Simulation summary

ordered SbOCl0.5Br0.5, two-dimensional (2D) nanosheet, uniaxial ΔL/L_0 = +1.2% along the in-plane direction orthogonal to a shortest lattice vector / PBEsol / unit-cell parameter a: 3.736 Å / b-axis lattice constant: 7.597 Å / average nearest-neighbor distance: 2.500 Å / vertical height h between the lowest and highest atoms: 5.554 Å / shortest O nearest-neighbour distance: 2.232 Å / maximum first-shell bond length around oxygen: 2.264 Å
HfSnSe2S2, two-dimensional (2D) nanosheet, uniaxial ΔL/L_0 = +1.6% along the in-plane direction orthogonal to a shortest lattice vector / PBE / lateral strain ε_lat (in-plane): -0.344 %
alpha-LiAlO2, -0.75% equibiaxial strain in (0001) / HSE06@PBE / calculated bandgap energy: 8.6 eV
Sc2Ni2SnS (R3m) / LDA / calculated bandgap energy: 0.0 eV
10H-ZnS (P63mc), +1.6% biaxial strain in the (0001) plane, other dimensions held / LDA / electron effective mass: 0.16 mₑ [experiment: unstrained ZnS (phase not stated): electron mass = 0.28 m_e (300 K)]
ordered In0.5Al0.5N (P3m1) / PBEsol / density ρ: 5.461 g/cm³ / average nearest-neighbor distance: 1.963 Å / unit-cell parameter a: 3.311 Å / lattice parameter c: 21.75 Å / mean distance between the indium site and the 4 closest atoms: 2.113 Å
ScBi2FeO6 (R3), +0.5% equibiaxial strain in (0001) / PBEsol / max. atomic spin moment m_s: 3.938 Bohr magnetons / strain-induced change in total energy: 0.473 meV per atom / average in-plane stress (tensile positive): 1.423 GPa
TiMo3Ge8 (Pm) / MS2 / calculated bandgap energy: 0.0 eV
Mg10AlBi (C2) / vdW-DF-C09 / E_f: 0.0 eV per atom
TiGeC2 (P63mc), at 6 gigapascals / PET-OMAD-S (machine-learned potential) / volume per atom: 12 Å^3/atom
In2SiGeO7 (Cm), in the Y2SiGeO7 lattice / r2SCAN (remark: doubtful) / reciprocal of the direction-averaged inverse hole effective mass: 2.810 mₑ
Fe5Pt3Ni2 (P4/mmm), at 2.5 gigapascals / MACE-MPA-0 (machine-learned potential) / volume per atom: 13 Å^3/atom
Ge2AsF (Pmn21) / LDA / E_f: -0.7 eV per atom
Hf2GeSiO8 (Imm2) / r2SCAN / reciprocal of the direction-averaged inverse hole effective mass: 1.702 mₑ
Li3Zn (Fm-3m) / PBE / DOS within ~0.2 eV of E_F: 0.463 states/eV per atom / mean Fermi velocity ⟨v_F⟩: 7.390 10⁵ m/s
PbCaTi2O6 (P4/mmm) / PBE / calculated lowest direct bandgap: 2.029 eV